Computed values

O_N substitutional defect at the (11-21) twin boundary in WC-type TaN, substituting on the most compressed N site, one solute atom per 0.66 nm² by r2SCAN (remark: not checked against measurements) => energy change on moving the solute from a substitutional site in bulk TaN to the segregation site -0.01 eV